We ran PBEsol on rescaled r2SCAN geometries on interstitial phosphorus (P_i) diffusion in iridium monosilicide (IrSi) (space group Pnma, orthorhombic) (resting state: P_Si + kicked-out Si) (remark: not checked against measurements; the lowest interstitial has a host atom off its site, which may take a high barrier to reach; in the undisturbed crystal it would dissolve less, bind to vacancies more strongly and perhaps move faster; one hop wasn't confirmed by a DFT saddle, so a barrier may be higher) and found that its migration barrier for diffusion within the (001) plane (without zero-point energy) is 1.46 eV and its migration barrier for diffusion within the (001) plane (with zero-point energy from r2SCAN) is 1.45 eV.
We ran r2SCAN on O migration by the interstitial mechanism in NbSi2 (space group P6222) (remark: not checked against measurements; reaching this path from the most stable site may cost more) and found that its migration barrier for diffusion within the (001) plane (without zero-point energy) is 0.55 eV and its migration barrier for diffusion within the (001) plane (with zero-point energy) is 0.53 eV.